MgLaSc2Pd4 (R-3m) by PBEsol -> formation energy -0.76 eV/atom